Computed values

* AlI adsorbed on Mo(111): rev-vdW-DF2 shortest bond from adsorbate Al to surface Mo 2.63 Å, shortest bond from adsorbate I to surface Mo 2.79 Å, Al-I bond length within the adsorbate 2.83 Å